Simulation summary

a-C:H (16 at.% H, mass density 2.822 g cm⁻³) was studied in r2SCAN+rVV10 (remark: a learned potential made the glass; the glass is under strong stress; this method failed its lab check; its conductivities tend to be low), where its 100 K thermal conductivity by the Allen-Feldman (AF) method equals 0.436 W m-1 K-1, its 150 K thermal conductivity by the Allen-Feldman (AF) method equals 0.845 W m-1 K-1, its 200 K thermal conductivity by the Allen-Feldman (AF) method equals 1.26 W m-1 K-1, its 250 K thermal conductivity by the Allen-Feldman (AF) method equals 1.65 W m-1 K-1, its 400 K thermal conductivity by the Allen-Feldman (AF) method equals 2.50 W m-1 K-1 and its 500 K thermal conductivity by the Allen-Feldman (AF) method equals 2.85 W m-1 K-1. Within r2SCAN+rVV10, amorphous Ge25In13Se62 (remark: a learned potential made the glass; this method failed its lab check; its conductivities tend to be low) is found to have a 100 K thermal conductivity by the Allen-Feldman (AF) method of 0.155 W m-1 K-1, a 150 K thermal conductivity by the Allen-Feldman (AF) method of 0.167 W m-1 K-1, a 200 K thermal conductivity by the Allen-Feldman (AF) method of 0.172 W m-1 K-1, a 250 K thermal conductivity by the Allen-Feldman (AF) method of 0.174 W m-1 K-1, a 400 K thermal conductivity by the Allen-Feldman (AF) method of 0.177 W m-1 K-1 and a 500 K thermal conductivity by the Allen-Feldman (AF) method of 0.178 W m-1 K-1. amorphous aluminum niobium oxide (Al0.84Nb0.16O1.66) was studied in r2SCAN+rVV10 (remark: a learned potential made the glass; this method failed its lab check; its conductivities tend to be low), where its 100 K thermal conductivity by the Allen-Feldman (AF) method equals 0.507 W m-1 K-1, its 150 K thermal conductivity by the Allen-Feldman (AF) method equals 0.804 W m-1 K-1, its 200 K thermal conductivity by the Allen-Feldman (AF) method equals 1.04 W m-1 K-1, its 250 K thermal conductivity by the Allen-Feldman (AF) method equals 1.21 W m-1 K-1, its 400 K thermal conductivity by the Allen-Feldman (AF) method equals 1.50 W m-1 K-1 and its 500 K thermal conductivity by the Allen-Feldman (AF) method equals 1.60 W m-1 K-1. a-B0.216C0.784:H (49 at.% H, mass density 1.324 g cm⁻³) was studied in r2SCAN+rVV10 (remark: a learned potential made the glass; this method failed its lab check; its conductivities tend to be low), where its 600 K thermal conductivity by the Allen-Feldman (AF) method equals 0.732 W m-1 K-1. a-Se-Ge-S (39 at.% Ge and 8 at.% S, balance Se) was studied in r2SCAN+rVV10 (remark: a learned potential made the glass; this method failed its lab check; its conductivities tend to be low), where its 600 K thermal conductivity by the Allen-Feldman (AF) method equals 0.175 W m-1 K-1. a-HZO (Zr:Hf = 54:46) was studied in r2SCAN+rVV10 (remark: a learned potential made the glass; this method failed its lab check; its conductivities tend to be low), where its 600 K thermal conductivity by the Allen-Feldman (AF) method equals 1.03 W m-1 K-1. Within r2SCAN+rVV10, amorphous Ta40Hf28Al16Zr16 oxide (remark: a learned potential made the glass; this method failed its lab check; its conductivities tend to be low) is found to have a 600 K thermal conductivity by the Allen-Feldman (AF) method of 0.936 W m-1 K-1. Within r2SCAN+rVV10, a-HfLaAlON (27.6 at.% Hf, 8.9 at.% La, 2.3 at.% Al, 39.1 at.% O and 22 at.% N) (remark: a learned potential made the glass; this method failed its lab check; its conductivities tend to be low) is found to have a 100 K thermal conductivity by the Allen-Feldman (AF) method of 0.392 W m-1 K-1, a 150 K thermal conductivity by the Allen-Feldman (AF) method of 0.524 W m-1 K-1, a 200 K thermal conductivity by the Allen-Feldman (AF) method of 0.624 W m-1 K-1, a 250 K thermal conductivity by the Allen-Feldman (AF) method of 0.697 W m-1 K-1, a 400 K thermal conductivity by the Allen-Feldman (AF) method of 0.814 W m-1 K-1 and a 500 K thermal conductivity by the Allen-Feldman (AF) method of 0.851 W m-1 K-1. a-Si:H (8 at.% H, mass density 2.414 g cm⁻³) was studied in r2SCAN+rVV10 (remark: a learned potential made the glass; this method failed its lab check; its conductivities tend to be low), where its 100 K thermal conductivity by the Allen-Feldman (AF) method equals 0.446 W m-1 K-1, its 150 K thermal conductivity by the Allen-Feldman (AF) method equals 0.583 W m-1 K-1, its 200 K thermal conductivity by the Allen-Feldman (AF) method equals 0.663 W m-1 K-1, its 250 K thermal conductivity by the Allen-Feldman (AF) method equals 0.710 W m-1 K-1, its 400 K thermal conductivity by the Allen-Feldman (AF) method equals 0.774 W m-1 K-1 and its 500 K thermal conductivity by the Allen-Feldman (AF) method equals 0.790 W m-1 K-1. amorphous Ti56Nb44 oxide was studied in r2SCAN+rVV10 (remark: a learned potential made the glass; this method failed its lab check; its conductivities tend to be low), where its 100 K thermal conductivity by the Allen-Feldman (AF) method equals 0.449 W m-1 K-1, its 150 K thermal conductivity by the Allen-Feldman (AF) method equals 0.634 W m-1 K-1, its 200 K thermal conductivity by the Allen-Feldman (AF) method equals 0.768 W m-1 K-1, its 250 K thermal conductivity by the Allen-Feldman (AF) method equals 0.864 W m-1 K-1, its 400 K thermal conductivity by the Allen-Feldman (AF) method equals 1.02 W m-1 K-1 and its 500 K thermal conductivity by the Allen-Feldman (AF) method equals 1.07 W m-1 K-1. a-IGTO (Sn:Ga:In = 52:28:20) was studied in r2SCAN+rVV10 (remark: a learned potential made the glass; this method failed its lab check; its conductivities tend to be low), where its 100 K thermal conductivity by the Allen-Feldman (AF) method equals 0.453 W m-1 K-1, its 150 K thermal conductivity by the Allen-Feldman (AF) method equals 0.606 W m-1 K-1, its 200 K thermal conductivity by the Allen-Feldman (AF) method equals 0.713 W m-1 K-1, its 250 K thermal conductivity by the Allen-Feldman (AF) method equals 0.788 W m-1 K-1, its 400 K thermal conductivity by the Allen-Feldman (AF) method equals 0.906 W m-1 K-1 and its 500 K thermal conductivity by the Allen-Feldman (AF) method equals 0.942 W m-1 K-1. a-Si0.495C0.505:H (7 at.% H, mass density 2.672 g cm⁻³) was studied in r2SCAN+rVV10 (remark: a learned potential made the glass; this method failed its lab check; its conductivities tend to be low), where its 600 K thermal conductivity by the Allen-Feldman (AF) method equals 1.54 W m-1 K-1.